Computed values

ordered SrS₀.₈Se₀.₂ (C2/m)
functional: DFT (PBEsol)
heat of formation: -2.18 eV per atom

ZnNb₅ (Cmmm)
functional: MACE-MPA-0 (machine-learned potential)
K0: 163 GPa

chalcostibite CuSbS₂, (001) plane strained biaxially by -2.4%, remaining dimensions unchanged
functional: WC
calculated minimum direct band gap: 1.137 eV
experiment: unstrained CuSbS2 (Pnma): smallest direct gap = 1.6 eV (300 K, optical absorption)

Mo₃W₂Ta₄ (P3̄m1)
functional: DFT (PBEsol)
remark: without LO-TO splitting
highest optical phonon frequency at Γ: 232 cm^-1

La2Al2Se3S (Pm)
functional: mBJ
directional harmonic mean hole mass ⟨1/mh*⟩⁻¹: 0.552 m_e

Cu3Co4Ge2 (P-3m1)
functional: r2SCAN+rVV10
heat of formation: 0.06 eV per atom

In₄IrPdLa₂ (Amm2)
functional: MACE-MPA-0 (machine-learned potential)
isotropic aggregate VS: 1.666 km s⁻¹
elastic Debye temperature θD: 193.1 K

ordered Ga₀.₄Sc₀.₆N (R3m)
functional: r2SCAN meta-GGA
V/N: 13.2 Å³/atom